Formula & Symmetry & Case & Functional & Remark & Result \\
\hline
tetragonal ordered Cd$_{0.2}$Mg$_{0.8}$O & I-4m2 & -0.8% biaxial strain in the (001) plane & SCAN & - & electron band mass 0.41 m_0 \\
trigonal Ni1 Pb2 Zn1 & P-3m1 & - & PET-OMat-S (machine-learned potential) & - & heat of formation 0.06 eV/atom \\
trigonal Al1 As1 Ga2 P2 & P3m1 & +2% uniaxial strain along [1-100], other dimensions held & GW (G₀W₀@PBE) & - & computed E$_g$ (direct) 2.106 eV \\
cubic Ag3 Pt1 & Pm-3m & +2.25% biaxial strain in the (001) plane, other dimensions held & DFT (PBEsol) & - & computed E$_g$ 0.00 eV \\
rhombohedral Li1 Nb1 S3 & R3c & - & DFT (PBE) & - & electron band mass 0.64 m_0 \\
tetragonal Ge2 N4 Si1 & I-42d & -1.5% biaxial strain in the (100) plane & PET-OMAD-S (machine-learned potential) & - & volume per atom 10.6 Å^3/atom \\
ordered WS$_{1.5}$Se$_{0.5}$ & - & 2D form, +1% biaxial strain in its plane & DFT (PBE) & - & hole effective mass (harmonic mean over directions) 2.355 m_0; ΔE vs. the undeformed cell 2.809 meV per atom; mean normal membrane stress (tension positive) 1.612 N/m \\
Sn2GeSiO8 & C2 & -0.75% biaxial strain in the (100) plane & DFT (PBEsol) & doubtful & hole effective mass (harmonic mean over directions) 6.088 m_0 \\
trigonal CuGaS$_2$ (copper gallium disulfide) & P3m1 & -4.5% biaxial strain in the (0001) plane & PET-MAD-S 1.6 (machine-learned potential) & - & ΔE vs. the undeformed cell 39.42 meV per atom; average in-plane stress (tensile positive) -7.678 GPa \\
monoclinic Ca1 Hf1 La2 O6 & P2$_1$/c & - & MACE-MPA-0 (machine-learned potential) & without LO-TO splitting & highest optical phonon frequency at Γ 640 cm^-1 \\
monoclinic Li3 Ni2 O6 Sb1 & C2/m & C2/m order with 56% unlike pairs & DFT (PBE) & - & magnetic moment per atom 0.33 μB/atom \\
Cu2O & Pn-3m & +3% biaxial strain in the (001) plane & DFT (PBE) & doubtful & average in-plane stress (tensile positive) 1.472 GPa \\
tetragonal Ag1 Bi1 Fe2 O4 & P4/nmm & - & PBE+U & - & volume per atom 16.4 Å^3/atom \\
orthorhombic Ni2 O4 Zn1 & Cmcm & - & r2SCAN meta-GGA & not the ground state; doubtful: it includes the strain energy of another functional's geometry & energy relative to the I41/a phase 177.4 meV per atom \\
tetragonal Al1 In1 N4 Y2 & I-4m2 & - & DFT (PBE) & - & volume per atom 13.0 Å^3/atom \\
ScInGa2O6 & P-3m1 & - & DFT (PBEsol) & - & low-frequency dielectric constant 18.0 \\